{"compound": "hydrogen at an interstitial site near the junction of monoclinic-phase ZrO2(001) and amorphous SiO2", "system": "z = 0.4 Å into a-SiO2 (z = 0 at interface 1), nearest bonded atoms 1 O at q = +1 and 2 Zr at q = -1", "method": "HSE06", "remark": "one site in one model; shallow levels aren't counted; its depth differs with its charge", "stable charge state with the Fermi level at the VBM of monoclinic ZrO2 [e]": 1, "defect charge state favoured when the Fermi level sits at the conduction-band minimum of m-ZrO2 [e]": -1}